| crystal | space group | case | functional | remark | result |
|---|---|---|---|---|---|
| dimer-reconstructed Si(100)-(2×1) surface with each dimer atom capped by one H | - | etch step I(g) → I (on its neighbour Si), with the surface's Si-Si (the named bond) parted, and Si-H formed (the first reaction of I• near the Si-Si dimer bond of (*Si)2(*SiH)SiI), A = 1.18 nm² per surface cell | HSE06-D3(BJ)//r2SCAN+rVV10 | this method missed its lab check on barriers; a barrierless path may exist; another bond may react more easily; semilocal DFT tends to lower or remove radicals' barriers; the etchant has already bound at the start; the saddle covers only part of the step; the saddle may be that of another motion | reverse barrier 0.32 eV |
| the gas-phase protolysis Ti(N(CH3)2)2Cl2 + HI → Ti(N(CH3)2)2ClI + HCl | - | - | PBE0-D3(BJ)//ωB97X-D3(BJ) | the same calculation in ωB97M-V missed its lab check on transition metals' reaction enthalpies | reaction enthalpy at 298 K 4.6 kJ/mol |
| amorphous In-Ga-Zn oxide (In:Ga:Zn = 1:3:6) | - | O atom (bonded to 2 In and 1 Zn; to 2 In, 1 Ga and 1 Zn without the defect; 2.80 Å from the defect) at an O vacancy (charge +2; the missing O was bonded to 3 In and 1 Zn; nearest metals Zn at 2.4 Å, In at 2.4 Å, In at 2.5 Å, In at 2.7 Å and In at 2.9 Å) | r²SCAN | such values missed their lab check; a learned potential made the glass; includes a lasting rearrangement of the glass | quadrupole coupling C_Q of ¹⁷O 3.64 MHz; field-gradient asymmetry η 0.06 |
| monoclinic ZrO2 | - | diffusion of interstitial vanadium, path: the lowest for long-range travel along one line, charge +2 | HSE | a rival form or path lies close; the supercell may bias an open shell's anisotropy; not checked against measurements | slope of the migration barrier with tensile biaxial strain in the (001) plane -88 meV/%; slope of the migration barrier with tensile strain under uniaxial stress along [100] -100 meV/% |
| bare Ir(111) | - | band of the rock of CH3 bonded to Si (mixed with the antisymmetric Si-C stretch of CH3 bonded to Si; the 2nd highest in wavenumber of 3 such; 2 modes per cell) at the reacting site after the step SiHMe3 → SiMe3* + H*, 1.0 nm² cell | GGA-PBEsol | such values missed their lab check in r2SCAN+rVV10; the product may have lower forms | harmonic wavenumber (intensity-weighted mean) 705 cm-1 |
| bare β-Ga2O3(010) | - | Cl atom (bonded to Si, and to Ga of the surface) of intact adsorbed SiMe3Cl, coverage 0.73 per nm² | PBEsol ΔSCF on r2SCAN+rVV10 geometries | its lab check passed, but had no case like this; the surface is metastable, as it has a lower form; at best metastable, as a reacted form is lower | core-level Cl 2p3/2 binding energy (from the vacuum level of the adsorbate-free surface, calibrated to one measured line) 206.23 eV |
| hydrogen-covered germanium (001) 2×1 surface | - | reaction GeH3SiH3(g) + H* → SiH3* + GeH4(g) (exchange with a surface group; the molecule's Si atom gives one of its own H atoms to the leaving group, and takes the surface's) at a surface Ge atom, lateral cell area of 2.56 nm² | transition-state theory on rev-vdW-DF2//r2SCAN+rVV10 | not checked against measurements; a higher saddle may lie on the way; a lower path may exist | log10 of the rate of crossing the barrier in s⁻¹ (from the gas at 1 Torr, per free site, 300 °C) -14.2; log10 of the rate of crossing the barrier in s⁻¹ (from the gas at 1 Torr, per free site, 400 °C) -11.7; log10 of the rate of crossing the barrier in s⁻¹ (from the gas at 1 Torr, per free site, 500 °C) -9.7; log10 of the rate constant of crossing the barrier in s⁻¹ (from the adsorbed state, 300 °C) -5.6; log10 of the rate constant of crossing the barrier in s⁻¹ (from the adsorbed state, 400 °C) -2.8; log10 of the rate constant of crossing the barrier in s⁻¹ (from the adsorbed state, 500 °C) -0.6 |
| second intermediate in the aqueous cleavage of the Si-H bond of SiH(GeH3)(OH)-H (a cluster model of SiGe) by F⁻ | - | 3 further explicit waters, etchant at 1 mol/L, associative path; at this point: with the bond broken and a new group on the center | B3LYP-D4/C-PCM | - | Si-H distance (bond to the leaving group) 4.932 Å; Si-F distance (new bond) 1.637 Å; angle between the new bond and the bond to the leaving group 127 degrees |
| unmodified MgO (100) surface | - | ordered monolayer of the amine C4H11N (R-NH2 → RNH2*, R = butyl), areal density 4.55 nm⁻², 2-molecule supercell | optB88-vdW on rev-vdW-DF2 geometries | this kind of calculation missed its lab check; such changes were mostly too negative | change in work function on coating (the step in the vacuum level, with no band bending) -1.55 eV |
| reaction AlH3(N(CH3)3)* → AlH2(N(CH3)3)* + H* on Al-terminated θ-CuAl2(001) precovered with 6.2 I per nm² | - | lateral cell area: 1.46 nm² | r2SCAN+rVV10//rev-vdW-DF2 | the same calculation in rev-vdW-DF2 missed its lab check on clean surfaces' barriers; it binds differently on the clean surface | energy of the transition state less that on the clean surface, both relative to the gas 0.86 eV |
| clean (0001) surface of cobalt | - | C atom (bonded to 2 H and 2 C; one of 2 alike) of intact adsorbed BuOH, areal coverage of 1.19 per square nanometer | r2SCAN on r2SCAN+rVV10 geometries | - | Bader charge of C (ground state) 0.01 e |
| aqueous conversion of [Co(C2H3O2)3(H2O)3]⁻ (octahedral, quartet, ligand bound by 3 carboxyl O) to [Co(C2H3O2)3(H2O)]⁻ (octahedral, quartet, ligand bound by 5 carboxyl O) | - | balanced by liquid water; ligand, in any protonation state: acetate | r2SCAN-D4/SMD//B3LYP-D4 with no outer waters | not checked against measurements | standard Gibbs energy change at 25 °C -7.8 kJ/mol |
| O vacancy holding one H in amorphous In-Sb oxide (In:Sb = 5:1) | - | average over sites, Fermi energy at the conduction band bottom, with respect to ½O2 and ½H2 | DD-PBE0 | a learned potential made the glass; not checked against measurements | formation energy (charge +1) 2.94 eV |
| a-InGaZnO4 terminated by OH at an areal density of 6.9 nm⁻² | - | band of the bend of OH bonded to Ga and In (mixed with the bend of OH bonded to two Zn; the 4th highest in wavenumber of 4 such; 2 modes per cell) at the reacting site before the step O-SiH2(NEt2)* + H2O → O-SiH2(OH)* + HNEt2 (earlier: SiH2(NEt2)2 binds at O-H and loses NEt2 as HNEt2), A_cell = 1.2 nm² | r2SCAN+rVV10 | one small patch, and a learned potential made the glass | share of the named motion in the band 71 % |
| rupture of the Si–N linkage of Si(NH2)(OH)2-NH2, a molecular model of silicon nitride, by HF together with HCl in aqueous medium | - | associative reaction path, 1 M etchant as a preformed complex, 3 added explicit waters | ωB97M-V/SMD//B3LYP-D4 | this method missed its lab check | electronic energy of the reactant complex relative to the separated reactants -100.7 kJ/mol; electronic energy of the first transition state relative to the separated reactants (Si-F forms and H transfer) -90.9 kJ/mol; electronic energy of the first intermediate relative to the separated reactants (adduct) -145.3 kJ/mol; electronic energy of the second transition state relative to the separated reactants (2 H transfers) -130.1 kJ/mol; electronic energy of the second intermediate relative to the separated reactants (adduct) -134.4 kJ/mol; electronic energy of the third transition state relative to the separated reactants (3 H transfers) -128.5 kJ/mol |
| gaseous Mo(iPrCp)2H | - | name: hydridobis(isopropylcyclopentadienyl)molybdenum | binary-encounter-Bethe (BEB) theory on G0W0 levels//ωB97X-D3(BJ) | not checked against measurements | total electron-impact ionization cross section at 8 eV 0.899 Å²; total electron-impact ionization cross section at 10 eV 2.63 Å²; total electron-impact ionization cross section at 12 eV 5.13 Å²; total electron-impact ionization cross section at 15 eV 11.0 Å²; total electron-impact ionization cross section at 20 eV 22.0 Å²; total electron-impact ionization cross section at 30 eV 37.1 Å² |
| Ge4SeS3 | P-1 | W on Ge's site, an ordered alloy, on the 2i site with 3 S neighbours at a mean 2.44 Å | HSE | - | distance from the W atom to its nearest neighbour, S (charge +1) 2.42 Å; displacement of the W atom from the lattice site (charge +1) 0.81 Å; distance from the W atom to its nearest neighbour, S (charge 0) 2.43 Å; displacement of the W atom from the lattice site (charge 0) 0.86 Å; distance from the W atom to its nearest neighbour, S (charge -1) 2.42 Å; displacement of the W atom from the lattice site (charge -1) 0.90 Å |
| a single Ir adatom on monolayer MoTe2 | - | - | r2SCAN+rVV10 | - | distance to the nearest Te atom (at its lowest site) 2.48 Å; height above the clean surface's outermost atom (at its lowest site) 1.10 Å; Bader charge (at its lowest site) -0.51 e; magnitude of its Hirshfeld spin moment (at its lowest site) 0.46 μB |
| Al(N(CH3)2)2(iPr-amd) adsorbed on Al/Cu-terminated η2-CuAl(001) (axes b < c < a) | - | iPr-amd: N,N'-diisopropylacetamidinate | rev-vdW-DF2 | - | shortest bond from adsorbate Al to surface Cu 2.63 Å; shortest bond from adsorbate Al to surface Al 3.03 Å; shortest bond from adsorbate N to surface Al 2.01 Å; Al-C bond length within the adsorbate 2.44 Å; longest C-C bond length within the adsorbate 1.54 Å; longest Al-N bond length within the adsorbate 2.09 Å |
| the reaction Ru(C6H6)(chd)* → Ru(C6H6)* + chd* on Ru(10-15) precovered with 5.9 CO per nm² | - | 1.69 nm² cell, chd: 1,3-cyclohexadiene | harmonic transition-state theory on RPBE//rev-vdW-DF2 | an adsorbate's ring lies on the surface, and has nearly left its metal; the barrier may be too high, as the path starts above the reactants' lowest state; DFT didn't follow the whole path; may be too fast, as any rise to the separated fragments isn't counted | log10 of the forward rate constant in s⁻¹ (200 °C) -11.4; log10 of the forward rate constant in s⁻¹ (300 °C) -7.1; log10 of the forward rate constant in s⁻¹ (400 °C) -4.1 |
| 4H-SiC | - | pair made of Cl replacing C and B replacing Si, 4H polytype, charge +1, spin 1/2, on the hexagonal site of C and the quasi-cubic site of Si, about C1 symmetry, nucleus: Si with 4 C at 1.87 to 1.90 Å, 3.14 Å from the atom with the most spin | HSE | - | net spin on the atom (in its Voronoi cell) 0.013 electrons; net s spin on the atom (in its PAW sphere) 0.003 electrons; net p spin on the atom (in its PAW sphere) 0.003 electrons; net d spin on the atom (in its PAW sphere) 0.002 electrons |
| I elimination from adsorbed TaI5 to adsorbed TaI4 on Al-terminated Al3Ta(110) already carrying 5.7 I/nm² | - | lateral cell area: 1.4 nm² | harmonic transition-state theory on rev-vdW-DF2 | this method missed its lab check on clean surfaces' barriers; the layer rearranges into a higher form than its reference, and a lower one may exist; no saddle was found on the path; may be too fast, as any rise to the separated fragments isn't counted | log10 of the forward rate constant in s⁻¹ (200 °C) 7.5; log10 of the forward rate constant in s⁻¹ (300 °C) 8.6; log10 of the forward rate constant in s⁻¹ (400 °C) 9.5 |
| RuSi | Pm-3m | under (110)[001] shear, all other stress components relaxed | r²SCAN | past the first instability in r2SCAN | shortest Ru-Si distance (among the unstrained crystal's neighbours, at the highest stress) 2.39 Å; longest Ru-Si distance (among the unstrained crystal's neighbours, at the highest stress) 3.02 Å; shortest Ru-Ru distance (among the unstrained crystal's neighbours, at the highest stress) 2.97 Å; longest Ru-Ru distance (among the unstrained crystal's neighbours, at the highest stress) 3.03 Å; shortest Si-Si distance (among the unstrained crystal's neighbours, at the highest stress) 2.97 Å; longest Si-Si distance (among the unstrained crystal's neighbours, at the highest stress) 3.03 Å |
| quartz-type GeO2 | - | pair made of F replacing O and Al replacing Ge, most favourable atomic arrangement for each defect charge | HSE | its two charges lie on unlike sites or axes; not checked against measurements | transition level above valence band (+1/0) 0.56 eV; pressure coefficient of the transition level's height above the valence band (+1/0) 21 meV/GPa; pressure coefficient of the transition level's depth below the conduction band (+1/0) 35 meV/GPa |